First-principles data

r²SCAN+U predicts that orthorhombic WCu2PbO6 (space group Cmcm) has a largest atomic moment of 0.67 μB, a magnetisation of 0.00 T and a lead of parallel spins over the best other order of -26 meV per magnetic atom.

DFT-r2SCAN predicts that BaLa2CoS5 (space group I4/mcm) has a largest atomic moment of 2.26 μB, a magnetisation of 0.00 T and a lead of parallel spins over the best other order of -12 meV per magnetic atom.

DFT-PBEsol gives cubic Be3Mn (space group Pm-3m) a largest atomic moment of 0.97 μB, a magnetisation of 0.31 T, a size of the spin polarisation at Fermi level of 46 % and a lead of parallel spins over the best other order of 7 meV per magnetic atom.

r²SCAN+U gives rhombohedral CrBeB3O7 (space group R3m) a largest atomic moment of 2.36 μB, a magnetisation of 0.00 T and a lead of parallel spins over the best other order of -8 meV per magnetic atom.

DFT-r2SCAN gives orthorhombic MnCaSb3 (space group Pbcm) a largest atomic moment of 3.80 μB, a magnetisation of 0.00 T, a size of the spin polarisation at Fermi level of 0.00 % and a lead of parallel spins over the best other order of -29 meV per magnetic atom.

r²SCAN+U gives Cu2ZnPdO4 (space group Cmmm) a largest atomic moment of 0.62 μB, a magnetisation of 0.00 T and a lead of parallel spins over the best other order of -17.8 meV per magnetic atom.

r²SCAN+U gives orthorhombic Cr3Fe2O12 (space group Pbcn) a largest atomic moment of 3.96 μB, a magnetisation of 0.00 T and a lead of parallel spins over the best other order of -19 meV per magnetic atom.

DFT-HSE06 predicts that triclinic Ni2NaKO4 (space group P1) has a largest atomic moment of 0.83 μB, a magnetisation of 0.00 T and a lead of parallel spins over the best other order of -14 meV per magnetic atom.

DFT-r2SCAN gives rhombohedral Mo2VHf2ScC6 (space group R-3m) (remark: the magnetic order is undecided) a largest atomic moment of 0.54 μB, a magnetisation of 0.07 T, a size of the spin polarisation at Fermi level of 17 % and a lead of parallel spins over the best other order of 0.0 meV per magnetic atom.

DFT-r2SCAN gives Fe2NiPd (space group P4/mmm) a largest atomic moment of 3.10 μB, a magnetisation of 1.65 T, a size of the spin polarisation at Fermi level of 57 % and a lead of parallel spins over the best other order of 16 meV per magnetic atom.

DFT-r2SCAN gives MnFeNi6 (space group P-6m2) a largest atomic moment of 3.52 μB, a magnetisation of 1.45 T, a size of the spin polarisation at Fermi level of 39 % and a lead of parallel spins over the best other order of 89 meV per magnetic atom.

Measurements on MnGeN2 (phase not stated) find an ordered moment of 4.8 μB (for Mn, 4.2 K). DFT-r2SCAN predicts that tetragonal manganese germanium nitride (space group I-42d) has a largest atomic moment of 3.80 μB, a magnetisation of 0.00 T and a lead of parallel spins over the best other order of -299.1 meV per magnetic atom.

r²SCAN+U gives Ca4CrV3O12 (space group I41/a) a largest atomic moment of 2.54 μB, a magnetisation of 0.23 T, a size of the spin polarisation at Fermi level of 100 % and a lead of parallel spins over the best other order of 10 meV per magnetic atom.

r²SCAN+U gives CuPt3O4 (space group Cmmm) (remark: the magnetic order is undecided) a largest atomic moment of 0.41 μB, a magnetisation of 0.06 T, a size of the spin polarisation at Fermi level of 71 % and a lead of parallel spins over the best other order of 3 meV per magnetic atom.

DFT-r2SCAN gives tetragonal Ir3Ti4 (space group I4/mmm) (remark: the magnetic order is undecided) a largest atomic moment of 0.17 μB, a magnetisation of 0.07 T, a size of the spin polarisation at Fermi level of 16 % and a lead of parallel spins over the best other order of 1 meV per magnetic atom.

DFT-r2SCAN gives TiTa7 (space group R-3m) (remark: the magnetic order is undecided) a largest atomic moment of 0.44 μB, a magnetisation of 0.06 T, a size of the spin polarisation at Fermi level of 1 % and a lead of parallel spins over the best other order of 0.0 meV per magnetic atom.

r²SCAN+U predicts that rhombohedral VCrFe2O6 (space group R3) has a largest atomic moment of 3.89 μB, a magnetisation of 0.58 T and a lead of parallel spins over the best other order of -157 meV per magnetic atom.

As measured, MnB (Pnma) has a saturation moment per atom of 0.96 μB (0 K). DFT-r2SCAN gives FeB-type manganese monoboride (space group Pnma) a largest atomic moment of 2.15 μB, a magnetisation of 1.46 T, a size of the spin polarisation at Fermi level of 27 % and a lead of parallel spins over the best other order of 114 meV per magnetic atom.

r²SCAN+U predicts that hexagonal NiB4O7 (space group P6_522) has a largest atomic moment of 1.71 μB, a magnetisation of 0.00 T and a lead of parallel spins over the best other order of -7 meV per magnetic atom.

DFT-r2SCAN gives hexagonal CuTi2C (space group P6_3/mmc) (remark: the magnetic order is undecided) a largest atomic moment of 0.09 μB, a magnetisation of 0.11 T, a size of the spin polarisation at Fermi level of 27 % and a lead of parallel spins over the best other order of 2 meV per magnetic atom.

r²SCAN+U gives tetragonal VTiPb2O6 (space group I4mm) a largest atomic moment of 0.71 μB, a magnetisation of 0.00 T and a lead of parallel spins over the best other order of -6 meV per magnetic atom.

r²SCAN+U predicts that orthorhombic VCr2RaO6 (space group Cmc2_1) has a largest atomic moment of 2.39 μB, a magnetisation of 0.00 T and a lead of parallel spins over the best other order of -20 meV per magnetic atom.

r²SCAN+U predicts that triclinic V2Cu2Tl3O8 (space group P-1) has a largest atomic moment of 0.69 μB, a magnetisation of 0.00 T and a lead of parallel spins over the best other order of -1 meV per magnetic atom.

DFT-r2SCAN predicts that rhombohedral SnFe8 (space group R-3) has a largest atomic moment of 2.80 μB, a magnetisation of 2.14 T, a size of the spin polarisation at Fermi level of 32 % and a lead of parallel spins over the best other order of 258 meV per magnetic atom.